Computed values

| Crystal | Case | Theory | Remark | φBn at the interface where P points from the electrode into the film [eV] | Φn (P pointing toward the interface) [eV] | p-type SBH (polarization away from the interface) [eV] | Hole barrier height for polarization directed toward the interface [eV] |
|---|---|---|---|---|---|---|---|
| (001)-oriented ferroelectric BaTiO₃ film (P4mm) sandwiched between short-circuited nickel-terminated NiAl(001) electrodes | 16 cation planes thick, ending in TiO2 below and BaO above, CsCl-type NiAl strained to fit the film, abrupt single-domain model, polarized toward the top interface, reached by spontaneous reversal from the opposite polarity | r2SCAN+rVV10 | the same calculation in HSE06 missed its lab check; a band edge is near the Fermi level in r2SCAN+rVV10, so carriers may spill into the film | 0.30 | 0.21 | 1.92 | 2.01 |
| a shorted capacitor of tetragonal (P4mm) BaTiO3 (001) between SrO-ended SrIrO3(001) electrodes | 17 cation planes thick, ending in TiO2, cubic perovskite SrIrO3 strained to fit the film, abrupt single-domain model | TASK on r2SCAN+rVV10 geometries | the same calculation in HSE06 missed its lab check | 1.35 | 0.65 | 1.26 | 1.96 |
| short-circuited metal-ferroelectric-metal capacitor of P4mm PbTiO₃(001) with RuO₂-terminated SrRuO₃(001) as the metal | 17 cation planes thick, ending in PbO, cubic perovskite SrRuO3 strained to fit the film, abrupt single-domain model, with Sr in place of all the outermost cations at its top interface, polarized away from the top interface | TASK on r2SCAN+rVV10 geometries | the same calculation in HSE06 missed its lab check; sensitive to spin; a band edge is near the Fermi level in r2SCAN+rVV10, so carriers may spill into the film | 1.95 | 0.31 | 0.51 | 2.15 |
| wurtzite-type AlN(0001) capacitor with Ti-terminated TiN(111) electrodes at zero bias | 12 cation planes thick, rock-salt TiN strained to fit the film, abrupt single-domain model | r2SCAN+rVV10 | the same calculation in HSE06 missed its lab check; sensitive to spin | 2.11 | 2.49 | 2.82 | 2.45 |
| (001)-oriented ferroelectric PbTiO₃ film (P4mm) sandwiched between short-circuited iridium-terminated IrAl(001) electrodes | 17 cation planes thick, ending in TiO2, CsCl-type IrAl strained to fit the film, abrupt single-domain model | HSE06 band edges on the r2SCAN+rVV10 line-up | this method missed its lab check; the electrode is strained by up to 8.3%; carriers spilled into the film in r2SCAN+rVV10, so barriers and fields reflect a pinned band edge, not the interface | 1.14 | 0.21 | 1.76 | 2.70 |
| short-circuited Al(111)/wurtzite Al₀.₆₇Sc₀.₃₃N(0001)/Al(111) capacitor | 8 cation planes thick, ordered alloy with zigzag chains of the rarer cation, fcc Al strained to fit the film, abrupt single-domain model, with 1/3 N removed and 1/3 O added for each outermost cation at its top interface, polarized toward the top interface | RPBE on r2SCAN+rVV10 geometries | the same calculation in HSE06 missed its lab check; an electrode reconstructed | 0.80 | 0.35 | 2.08 | 2.53 |
| a shorted capacitor of wurtzite Al0.67Sc0.33N (0001) between Pt(111) electrodes | 8 cation planes thick, ordered alloy with zigzag chains of the rarer cation, at -2% biaxial strain, fcc Pt strained to fit the film, abrupt single-domain model | spin-polarized r2SCAN+rVV10 on geometries relaxed without spin | the same calculation in HSE06 missed its lab check | 2.08 | 2.49 | 1.52 | 1.11 |
| zero-bias junction of FE HfO₂(001) (Pca2_1) with Mo-terminated MoN(0001) on both sides | 8 cation planes thick, NiAs-type MoN strained to fit the film, abrupt single-domain model, polarization counted from cubic fluorite | HSE06 band edges on the r2SCAN+rVV10 line-up | this method missed its lab check; the electrode is strained by up to 5.7% | 2.16 | 2.59 | 4.01 | 3.58 |
| a shorted capacitor of wurtzite AlN (0001) between Ru(0001) electrodes | 12 cation planes thick, hcp Ru strained to fit the film, abrupt single-domain model | RPBE on r2SCAN+rVV10 geometries | the same calculation in HSE06 missed its lab check; sensitive to the k-mesh | 2.61 | 2.80 | 1.74 | 1.55 |
| shorted FeCAP made of (111)-oriented Pca21 Hf₀.₅Zr₀.₅O₂ and Ru(0001) electrodes | 6 cation planes thick, ordered alloy, hcp Ru strained to fit the film, abrupt single-domain model, polarization counted from cubic fluorite, with 1/2 O removed and 1/2 N added for each outermost cation at its top interface, polarized away from the top interface | PBEsol with a finer k-mesh on r2SCAN+rVV10 geometries | the same calculation in HSE06 missed its lab check | 1.44 | 1.75 | 2.57 | 2.27 |
| a shorted capacitor of wurtzite GaN (0001) between Au(111) electrodes | 8 cation planes thick, fcc Au strained to fit the film, abrupt single-domain model | PBEsol with a finer k-mesh on r2SCAN+rVV10 geometries | the same calculation in HSE06 missed its lab check; in GaN, electron barriers came out too high and hole barriers too low | 1.43 | 0.69 | 0.52 | 1.25 |
| (001)-oriented ferroelectric BaTiO₃ film (P4mm) sandwiched between short-circuited rhodium-terminated RhAl(001) electrodes | 16 cation planes thick, ending in TiO2 below and BaO above, CsCl-type RhAl strained to fit the film, abrupt single-domain model, polarized toward the top interface, reached by spontaneous reversal from the opposite polarity | TASK on r2SCAN+rVV10 geometries | the same calculation in HSE06 missed its lab check; the electrode is strained by up to 5.7% | 0.43 | 0.50 | 2.20 | 2.13 |